DFT results

Crystal  Space group  System  Functional  Remark  Result
Ba2GeTe2Se2  P2_1/m, no. 11  substitutional N on the Se site (N(Se))  r²SCAN+rVV10 with HSE06 band edges  further charges may be stable  trap level Et − Ev (0/-) 0.42 eV; trap depth Ec − Et (0/-) 1.13 eV
AlV3O9  C2/c  -  r2SCAN  -  V/N 14.5 Å^3/atom
KAu(SO4)2 (010) surface  C2/c, no. 15  terminated by 2 O over 2 O and 2 O, from the bulk band edges  HSE06  -  electron affinity 5.71 eV
BaIrxRh1−xIn2 (x = 0.5)  Cmcm, no. 63  random alloy  r2SCAN  -  enthalpy of formation -0.55 eV per atom